r2SCAN+rVV10 predicts that Ti₂CoGa₃ intermetallic in P6₃/mmc, hexagonal has a net magnetic moment of 0.4 μB/atom.
r²SCAN predicts that In₃Al₂B₃P₈ in P222, orthorhombic has a formation energy of -0.2 eV/atom.
optB86b-vdW predicts that InSbS₂ in Cm, monoclinic has a theoretical band gap of 0.5 eV.
MACE-MPA-0 (machine-learned potential) gives Mo₃Cu intermetallic in Pm3̄n, cubic a volume of 15 Å³/atom.
GGA-PBEsol predicts that In replacing Mg (In_{Mg}) in MgSn₂ intermetallic in P6̄2m, hexagonal (1 in 12) has a lattice constant a of 5.765 Å, a lattice constant c of 5.160 Å, a mean distance from the doped site to its 12 nearest neighbours of 3.318 Å and a change in volume per atom of 0.462 %.
GGA-PBEsol gives Sr₂Ag₃In₆ intermetallic in P31m, trigonal a density of states within about 0.4 eV of the Fermi level of 0.426 states/eV per atom.
GGA-PBEsol gives Ge replacing Al (Ge_{Al}) in TiMo₅Al₂ intermetallic in P4̄m2, tetragonal (1 in 8) a density of states within about 0.4 eV of the Fermi level of 0.593 states/eV per atom.
BEEF-vdW predicts that Sr₆RhGa₂ intermetallic in P6̄2m, hexagonal (remark: doubtful: it includes the strain energy of another functional's geometry) has a formation energy of -0.3 eV/atom.
SOGGA gives Sb replacing Ge (Sb_{Ge}) in WGe₂ (tungsten germanide) in I4/mmm, tetragonal (1 in 18) a density of states within about 0.4 eV of the Fermi level of 0.276 states/eV per atom.
r²SCAN predicts that the (110) face of PdCuZnAl intermetallic in P4mm, tetragonal (12.9 Å film) has a surface energy of 1.3 J/m2.
HSE predicts that a (11-20) film of LaAl2Ge2 (about 8 Å thick, with Mg for the outermost La) has a theoretical band gap of 0.0 eV.
EAM (force field) predicts that the (101) surface of Ta5W in P4/mmm (12.4 Å film) has a surface energy of 2.5 J/m2.
GAM predicts that IrPt₂Ni₉ intermetallic in P4/mmm, tetragonal has a density of states within about 0.4 eV of the Fermi level of 1.365 states/eV per atom, a spin polarisation near the Fermi level of -64.84 % and a largest spin moment on one atom of 0.960 μB.
WC predicts that a neutral vacancy on the Si sublattice (V_{Si}) (next to 4 Si) in a sheet of Si₂Te (24-atom cell, Si-rich) (remark: doubtful: it includes the strain energy of another functional's geometry) has a formation energy of 1.9 eV.
HSE predicts that Ga2AlNP2 in I-4m2 has a theoretical widest gap near the Fermi level of 1.491 eV and a theoretical gap between filled and empty levels of 1.491 eV.
SevenNet-l3i5 (machine-learned potential) gives Rb₂KTcO₄ (rubidium potassium technetium oxide) in I4̄, tetragonal an elastic constant C44 of 5.66 GPa, a Poisson's ratio (Hill average) of 0.375, a longitudinal speed of sound in a polycrystal of 3.068 km/s, a transverse speed of sound in a polycrystal of 1.370 km/s and an elastic Debye temperature of 165.8 K.
r²SCAN predicts that Ag₅SnSe₆ (silver tin selenide) in C2/m, monoclinic has a formation energy of -0.2 eV/atom.
r²SCAN gives NiPdIr₄Si₄ (nickel palladium iridium silicide) in C2/m, monoclinic a mean distance from Ni to its 6 nearest neighbours of 2.477 Å and a mean distance from Pd to its 6 nearest neighbours of 2.538 Å.
HSE gives a sheet of MnCoTe₂ (manganese cobalt telluride) in P4̄m2, tetragonal (1 layer) a density of states within about 0.2 eV of the Fermi level of 0.172 states/eV per atom and a largest spin moment on one atom of 4.134 μB.
vdW-DF-cx gives Sb substituting for Se (site 4 of 6) in a sheet of Hf4ZrS4Se6 (8.33% Sb) (remark: doubtful) a net spin moment of the cell of 0.327 μB and a largest spin moment on one atom of 0.053 μB.
GGA-PBEsol gives the (001) face of KAsF₆ in C2/m, monoclinic (8.4 Å film) an ionization energy of 10.0 eV.
r²SCAN predicts that vanadium replacing Cu in chalcopyrite CuAlS₂ (1 in 10) has a net spin moment of the cell of 4 μB and a largest spin moment on one atom of 2.779 μB.
vdW-DF2 predicts that the (110) surface of Ir5InGa4 in P4/mmm (4.2 Å film) (remark: doubtful: it includes the strain energy of another functional's geometry) has a surface energy of 1.0 J/m2.
GGA-PBEsol predicts that In replacing Ga (In_{Ga}) in GaAl₃PAs₃ in Pmm2, orthorhombic (1 in 4) has a substitution energy of 0.3 eV.
PET-OMAD-S (machine-learned potential) gives the (100) face of InGaN₂ (indium gallium nitride) in Pmc2₁, orthorhombic (8.3 Å film) a surface energy of 1.5 J/m2.
LDA predicts that the (100) face of UFe₂Si₂ (uranium iron silicide) in I4/mmm, tetragonal (3.9 Å film) (remark: doubtful: it includes the strain energy of another functional's geometry) has a surface energy of 2.0 J/m2.
GGA-PBEsol gives Al replacing Ga (Al_{Ga}) in Ba₂Pt₅Ga₄ intermetallic in Fmmm, orthorhombic (1 in 12) a density of states within about 0.4 eV of the Fermi level of 0.376 states/eV per atom.
optPBE-vdW predicts that the (100) face of BaAg₂Ge₂ (barium silver germanide) in I4/mmm, tetragonal (4.6 Å film) (remark: doubtful: it includes the strain energy of another functional's geometry) has a surface energy of 0.8 J/m2.
MACE-MPA-0+D3(BJ) (machine-learned potential) predicts that a neutral vacancy on the Bi sublattice (V_{Bi}) (site 2 of 4) in Bi₄Sb₂Se₃Te₆ in P3m1, trigonal (45-atom cell, from the pure elements) has a formation energy of 2.2 eV.
GGA-PBEsol predicts that Pt substituting for Co in CoNi3Ge2Si2 in Amm2 (1 in 4) has a density of states within about 0.4 eV of the Fermi level of 0.240 states/eV per atom.
HSE predicts that Ir replacing Co (Ir_{Co}) in Rb₂RhCo₂S₄ (rubidium rhodium cobalt sulfide) in Fmmm, orthorhombic (1 in 8) has a lattice constant a of 5.839 Å, a lattice constant b of 10.16 Å, a lattice constant c of 14.32 Å, a mean distance from the doped site to its 4 nearest neighbours of 2.320 Å and a change in volume per atom of 0.716 %.
r²SCAN gives Ba substituting for Cs in Cs2AuH5 in I4mm (1 in 8) (remark: doubtful: the moment doesn't fit the electron count, so bands are partly filled on this k-mesh) a theoretical widest gap near the Fermi level of 1.283 eV and a theoretical gap between filled and empty levels of 0.000 eV.